Computed values

Task: estimate the r2SCAN+rVV10 result for the reaction Mg(C5H5)2(g) + H* → MgC5H5* + C5H6(g) (exchange with a surface group; the molecule's C atom bonds to the surface group's H atom, and the rest of the molecule stays on the surface) at a surface N adatom on H-covered 2×2 GaN(0001) with adsorbed N adatoms (1.05 nm² surface cell).
Answer: ΔZPE_ads before reaction 0.00 eV and ΔE_ZPE of the overall reaction, from separated reactants to separated products -0.04 eV

Q: What does PBEsol on HSE06 geometries give for an N vacancy (charge +3; 5.9 Å into the GaN from the interface at the N face (000-1) of GaN; nearest its centre are Ga at 2.3 Å, Ga at 2.4 Å and Ga at 2.4 Å) in a stack of SiO2 on polar GaN surfaces (remark: atoms' shifts narrowly missed their lab check; one small model of the interface)?
A: The Ga 2p ΔBE due to the defect (initial state, single atom, r = 2.3 Å from the defect centre) is 1.82 eV, the defect-induced ΔEB(Ga 2p) (initial state, averaged over 2 atoms 2.4 Å from the defect center) is 1.83 eV, the Ga 2p ΔBE due to the defect (initial state, single atom, r = 2.6 Å from the defect centre) is 0.96 eV, the N 1s ΔBE due to the defect (initial state, single atom, r = 3.1 Å from the defect centre) is 0.79 eV, the defect-induced chemical shift of the nitrogen 1s binding energy (initial state, one atom, 3rd highest value among 3 environments at 3.2 Å from the defect centre) is 0.68 eV and the initial-state N 1s binding-energy shift caused by the defect (mean over 6 atoms 3.2 Å from the defect's centre, the 2nd highest in value of 3 sorts there) is 1.13 eV.

Q: What does r2SCAN+rVV10 give for the etch step F(g) → F (on its neighbour Si), with none of the surface's bonds parted (the first reaction of F• near the Ge-Si back bond of (*Si)2(*SiF)GeF) on Si0.5Ge0.5(100)-2×1 capped with one F per dimer atom (at a site where one Si atom starts bonded to Si at 2.35, Ge at 2.39, Ge at 2.40, Ge at 2.40 Å, 1.22 nm² cell) (remark: its electronic state is in doubt; one random arrangement of the alloy)?
A: The zero-point vibrational energy correction to the reaction energy, separated reactants to product is 0.05 eV.

Task: estimate the rev-vdW-DF2//r2SCAN+rVV10 result for the reaction O-H* + Hf(NMe2)4 → O-Hf(NMe2)3* + HNMe2 (first ligand exchange) on a-HfO2 with 6.7 OH/nm² (1.19 nm² surface cell) (remark: not checked against measurements; one patch of a glass that a learned potential made).
Answer: E_ads of the unreacted molecule (negative = bound) -1.83 eV, ΔE_rxn from the separated reactants to the separated products -1.76 eV, reaction energy at the most stable site found, from separated reactants to separated products -2.04 eV, reaction energy to the adsorbed product state, referenced to the separated reactants, before desorption -2.69 eV and desorption energy of the gaseous product 0.94 eV